DFT results

We ran ωB97X-D3(BJ) on IrCl3 + Zn(C2H5)2 → Ir(C2H5)Cl2 + Zn(C2H5)Cl (gas-phase ligand exchange) and found that its new Zn–Cl bond length in the second product is 2.11 Å, its MBO of the newly formed Zn–Cl bond in product 2 is 1.02 and its Zn Hirshfeld charge (product 2) is 0.50 e.
When an intermediate formed when ZnCl2 undergoes gas-phase ligand exchange with Al(C2H5)3 to yield Zn(C2H5)Cl and Al(C2H5)2Cl (singlet spin state, old bonds retained alongside the new) is calculated with ωB97X-D3(BJ), the distance between the Zn and Cl atoms whose bond is broken in the reaction is 2.33 Å, the Mayer bond order (MBO) of the Zn–Cl bond cleaved during the reaction is 0.59, the distance between the Al and C atoms whose bond is broken in the reaction is 2.22 Å, the Mayer bond order (MBO) of the Al–C bond cleaved during the reaction is 0.43, the Zn–C separation for the bond created by the reaction is 2.08 Å and the Mayer bond order of the new Zn–C bond made by the reaction is 0.67.
We ran ωB97X-D3(BJ) on the reactant-side complex (gas-phase ligand exchange, MoCl5 + Zn(C2H5)2 → Mo(C2H5)Cl4 + Zn(C2H5)Cl) (doublet spin state) and found that its Zn–Cl separation for the bond created by the reaction is 3.03 Å and its Mayer bond order of the new Zn–Cl bond made by the reaction is 0.05.
We ran ωB97X-D3(BJ) on gaseous ZnCl(NH2)⁻ (doublet, anion of: amidochlorozinc) and found that its Zn–Cl distance is 2.306 Å, its Zn–N distance is 1.928 Å and its θ(Cl–Zn–N) is 116 degrees.